Computed values

Calculations on the reaction Ti* + F* + HNMe2(g) → Ti(NMe2)* + HF(g) at a top Ti atom (originally bonded to 4 O and 2 F) on fluorinated anatase TiO2(101) with an F coverage of 10.3 nm⁻² (1.16 nm² cell) with HSE06-D3(BJ)//r²SCAN+rVV10 (remark: not checked against measurements) yield a reaction energy of the ligand's uptake of 0.23 eV.
Calculations on the reaction Hf* + F* + C2H6(g) → Hf(C2H5)* + HF(g) at a top Hf atom (originally bonded to 6 F) on HfOF2 in the amorphous phase (1.39 nm² cell) with HSE06-D3(BJ)//r²SCAN+rVV10 (remark: not checked against measurements; a state may be metastable; one site of one small amorphous model) yield a reaction energy of the ligand's uptake of 2.27 eV.